First-principles data

formula  space group  system  method  remark  result
Ba$_{2}$LuPO$_{6}$  Fm$\bar{3}$m  under biaxial strain of +0.8% in the (001) plane  HISS+SOC  without LO-TO splitting  top optical phonon 803 cm⁻¹
ordered MgSn$_{0.5}$Ge$_{0.5}$P$_{2}$  I$\bar{4}$  -  DD-r2SCANH  -  calculated band gap 2.38 eV
Li$_{2}$SiSSe$_{2}$  Imm2  in the unit cell of Li$_{2}$GeSSe$_{2}$  r2SCAN  -  lowest optical phonon at the zone centre (negative if imaginary) 59.20 cm⁻¹
Co$_{4}$Ni$_{3}$Pt$_{3}$Cu$_{2}$  I4/mmm  -  PBEsol  -  energy of mixing from Co2Pt3Cu and Co2Ni3Cu in the P4/mmm structure -17.58 meV/atom; Poisson's ratio (Hill average) 0.311; longitudinal speed of sound in a polycrystal 5.265 km/s; transverse speed of sound in a polycrystal 2.759 km/s; elastic Debye temperature 403.0 K
Hf$_{3}$TaO  Pm$\bar{3}$m  -  LDA  without LO-TO splitting  top optical phonon 537 cm⁻¹
ordered HgS$_{0.25}$Se$_{0.25}$Te$_{0.5}$  Amm2  -  r2SCAN  -  volume 31.5 Å³ per atom
Zr$_{3}$As  Pm$\bar{3}$n  -  PBEsol  -  lowest optical phonon at the zone centre (negative if imaginary) 78.06 cm⁻¹
Sc$_{2}$In$_{2}$Al$_{3}$N$_{7}$  R3m  -  PET-OMat-S (machine-learned potential)  -  elastic constant C44 111.1 GPa; Poisson's ratio (Hill average) 0.239; longitudinal speed of sound in a polycrystal 8.075 km/s; transverse speed of sound in a polycrystal 4.729 km/s; elastic Debye temperature 710.2 K
Ca$_{2}$Sn$_{3}$Zn  P1  -  PBEsol  -  density of states within about 0.4 eV of the Fermi level 0.464 states/eV per atom
copper germanium sulphide  Imm2  -  PET-OMat-S (machine-learned potential)  -  volume 18.8 Å³ per atom
Te$_{4}$AsP$_{3}$Se$_{2}$  Cm  -  r2SCAN+D3(BJ)  -  lowest optical phonon at the zone centre (negative if imaginary) 42.63 cm⁻¹
Rb$_{2}$NbF$_{4}$  Fmmm  -  PBEsol  doubtful: it relaxed to a cell whose proportions differ from the given one's by over 8%  volume 18.0 Å³ per atom
Ir$_{2}$Ni  Immm  -  PBEsol+DMFT  -  largest lasting moment of a d shell in the paramagnet 0.112 μB; largest instantaneous moment of a d shell 1.045 μB; mass enhancement of the quasiparticles 1.176
LaYCu$_{2}$S$_{4}$  P$\bar{3}$m1  -  r2SCAN  -  volume 27.5 Å³ per atom
BaAu$_{2}$PbTe$_{4}$  I222  -  SCAN  -  volume 35.1 Å³ per atom
Ga3AlN3As  P3m1  -  PBEsol  -  energy of formation -0.42 eV per atom